Simulation summary

compound	symmetry	system	functional	remark	result
Zr3TiB8	P6/mmm, no. 191	-	r²SCAN	-	density 5.74 g/cm^3; formation energy ΔEcp relative to the most competing phases 14 meV atom⁻¹; cohesive energy per atom 7.00 eV/atom; density of states at the Fermi level 0.11 per eV per atom
Fe4NiPt2	I4/mmm, no. 139	(101) surface	r²SCAN	-	surface energy σ 2.23 J m⁻²
ZnFe2S4	Ama2	-	HSE	-	calculated bandgap energy 1.43 eV
Y2Zn2O5	Pna2_1, no. 33	-	r²SCAN	-	net magnetization 0.00 Bohr magnetons per atom
LiTcO3	R3c, no. 161	-	r²SCAN	-	shear modulus 98 GPa; Young's modulus 243 GPa
Mn2Al5	P4/mbm, no. 127	-	r²SCAN	-	largest atomic magnetic moment 2.62 μ_B; magnetization 0.53 T; absolute spin polarisation at the Fermi level 22 %; magnetic energy difference ΔE = E_other − EFM (lowest-energy other order) 10 meV per magnetic atom
Cu2Zn3S4	C2, no. 5	-	r²SCAN+rVV10	-	density 4.69 g/cm^3; formation energy ΔEcp relative to the most competing phases 22 meV atom⁻¹; cohesive energy per atom 3.55 eV/atom
CaTi2O4	Cmcm, no. 63	u: 6.5, double counting: following, bands: pbesol, kelvin: 600	PBEsol+DMFT at 600 K with U = 6.5 eV, paramagnetic	-	PM-state E_gap (DMFT) 0.0 eV; m*/m_band (DMFT) 3.08; DMFT Sommerfeld coefficient per mole of formula units 35.1 mJ/(mol K²); max. long-lived local moment mz (DMFT, PM phase) 0.60 μ_B; largest instantaneous local magnetic moment along one axis from DMFT 1.32 μ_B
Y8C12N2(N2)7(CN2)12	P3, no. 143	-	r²SCAN+rVV10	-	enthalpy of formation -0.47 eV/atom
Na2Ti5Se8	Cm, no. 8	-	r²SCAN	the magnetic order is undecided	net magnetization 0.14 Bohr magnetons per atom
BaZn2S3	Pmn21	-	r²SCAN	-	calculated bandgap energy 2.56 eV
FeSiP	P4/nmm, no. 129	-	r²SCAN	-	calculated bandgap energy 0.00 eV
Mn2MoN3	Cm, no. 8	-	HSE	-	calculated min. direct gap 1.23 eV
VAsO4	Pnma	-	r²SCAN+U	-	density 4.47 g/cm^3; formation energy ΔEcp relative to the most competing phases 4 meV atom⁻¹
Li4V3Mo5N12	P321, no. 150	-	r²SCAN	the magnetic order is undecided	net magnetization 0.06 Bohr magnetons per atom
KCu2F6	Ima2, no. 46	(112) surface	r²SCAN+rVV10	-	surface energy σ 0.57 J m⁻²